Calculated properties

N12 run on K₂Ru₄As₃P (Amm2) finished: density of states within about 0.2 eV of the Fermi energy = 0.531 states/eV per atom
v2-sregTM run on B20 manganese monosilicide (P2₁3), under 10 GPa pressure finished: density of states within about 0.2 eV of the Fermi energy = 0.479 states/eV per atom, spin polarization near E_F = -65.51 %, highest spin magnetic moment among all atomic sites = 1.043 μ_B [experimental value: MnSi (cubic B20, P213) at ambient pressure: ordered moment = 0.4 μB (for Mn, helimagnetic ordered state)]
MS-PBEl run on TiAu₆Sn (C2/m), +2.25% (001) biaxial strain finished: density of states within about 0.2 eV of the Fermi energy = 0.465 states/eV per atom
PBEsol run on TaMoNiAl (F4̄3m), uniaxial strain ε = +0.75% along [001] finished: density of states within about 0.2 eV of the Fermi energy = 0.503 states/eV per atom, Fermi-surface average of v_F = 2.376 10⁵ m/s, strain energy per atom = 0.419 meV/atom, uniaxial stress (tension positive) = 1.286 GPa
OFR2 run on AsCu₃ (Pm3̄m) finished: density of states within about 0.2 eV of the Fermi energy = 0.291 states/eV per atom
optPBE-vdW run on Pd₂CoSn₄ (C2/m) finished: density of states within about 0.2 eV of the Fermi energy = 0.508 states/eV per atom
PBEsol run on CdTa2Mo (P4/mmm), on the lattice of CdZr2Mo finished: density of states within about 0.2 eV of the Fermi energy = 0.480 states/eV per atom
v2-sregTM run on Co3AuAl4 (P3m1) finished: density of states within about 0.2 eV of the Fermi energy = 0.612 states/eV per atom, spin polarization near E_F = -37.92 %, highest spin magnetic moment among all atomic sites = 1.631 μ_B
PBEsol run on Y₃Tl (Pm3̄m) finished: density of states within about 0.2 eV of the Fermi energy = 1.419 states/eV per atom, Fermi-surface average of v_F = 2.423 10⁵ m/s, modulus of rigidity (Hill average) = 27.37 GPa, E_VRH = 69.89 GPa, C11 = 82.48 GPa, C12 = 36.99 GPa
PBEsol run on Ti₃Ni₂Si₃Ge (Cm), using the Hf₃Ni₂Si₃Ge cell parameters finished: density of states within about 0.2 eV of the Fermi energy = 0.572 states/eV per atom
PBEsol run on Lu₄ScIn₅ (P4/mmm) finished: density of states within about 0.2 eV of the Fermi energy = 0.800 states/eV per atom
HSE06 run on BaNiPb2 (Cmcm), -1% uniaxial strain along [100] finished: density of states within about 0.2 eV of the Fermi energy = 0.508 states/eV per atom, strain energy per atom = 0.433 meV/atom, uniaxial stress (tension positive) = -0.564 GPa
r2SCAN-L run on NbAlCo₂ (Amm2), using the NbIrCo₂ cell parameters finished: density of states within about 0.2 eV of the Fermi energy = 0.748 states/eV per atom
r2SCAN+SOC run on Ti₂VSSe₅ (P3m1) finished: density of states within about 0.2 eV of the Fermi energy = 0.348 states/eV per atom, highest spin magnetic moment among all atomic sites = 1.371 μ_B, max. abs. orbital moment on a single atom = 0.023 μ_B
PBEsol run on WRu₈ (I4/mmm) finished: density of states within about 0.2 eV of the Fermi energy = 1.062 states/eV per atom, modulus of rigidity (Hill average) = 182.1 GPa, E_VRH = 463.4 GPa, C11 = 622.5 GPa, C12 = 134.6 GPa, C13 = 259.9 GPa
WC run on GaIn₃N₂Sb₂ (Pm), uniaxial strain ε = +1.2% along [001] (remark: doubtful: the average over energy may be far from the value at the Fermi level itself, and can even change the other way) finished: density of states within about 0.2 eV of the Fermi energy = 0.310 states/eV per atom